Compound & Space group & Theory & Average volume per atom [Å^3/atom] \\
\hline
rhombohedral CrO$_3$Sc & R3c, #161 & PBE+U & 11.0 \\